Simulation summary

H in an interstitial position (H(i)) in ZnInGaO4 (indium gallium zinc oxide) (space group R3m) (ordered model, charge +1, no free-carrier scattering, 1e20 defects/cm³) was studied in HSE06 (partly with r2SCAN force constants) + T-matrix and Boltzmann transport (remark: the same calculation in r2SCAN missed its lab check on dopants that give free carriers; the defect's scattering is probably a little low; the real, disordered material conducts heat much less well; rough, as an atom is too loosely held to be harmonic), where its mean phonon-defect scattering rate from the force-constant change alone (0.5 THz) equals 0.074 ns⁻¹, its mean phonon-defect scattering rate from the force-constant change alone (1 THz) equals 1.1 ns⁻¹, its mean phonon-defect scattering rate from the force-constant change alone (1.5 THz) equals 8.5 ns⁻¹, its mean phonon-defect scattering rate from the force-constant change alone (2 THz) equals 39 ns⁻¹, its mean phonon-defect scattering rate from the force-constant change alone (3 THz) equals 71 ns⁻¹ and its mean phonon-defect scattering rate from the force-constant change alone (4 THz) equals 63 ns⁻¹.
Within r2SCAN on r2SCAN+rVV10 geometries, a C atom (in a molecule with no bond to the surface; bonded to 2 H, C and Ga; one of 3 alike) of intact adsorbed GaEt3 on am-SiO2 with a surface concentration of 4.1 Si-CH3 moieties per nm² (coverage 0.69 per nm²) (remark: one small patch, and a learned potential made the glass) is found to have a Bader charge of C (ground state) of -0.35 e, a Bader charge of C (with the core hole, counting its charge) of -1.16 e, an adsorbate's gain of Bader electrons with the core hole (which overstates the charge transfer) of 0.06 and a range of the initial-state C 1s shifts over the like atoms (highest less lowest) of 0.11 eV.